{"formula": "CoNiGeSi", "sg": "Pmn21", "xc": "SevenNet-0 (machine-learned potential)", "formation enthalpy [eV atom⁻¹]": -0.42}
{"formula": "monoclinic Sn3Te2", "sg": "#11", "xc": "MACE-MPA-0 (machine-learned potential)", "formation enthalpy [eV atom⁻¹]": -0.10}
{"formula": "monoclinic ordered Cd0.5Mg0.25Zn0.25Se", "sg": "#6", "xc": "DFT (PBEsol)", "formation enthalpy [eV atom⁻¹]": -0.74}
{"formula": "rhombohedral ordered Ge2.5Si0.5N4", "sg": "#166", "xc": "DFT (PBE)", "remark": "doubtful: it includes the strain energy of another functional's geometry", "formation enthalpy [eV atom⁻¹]": -0.09}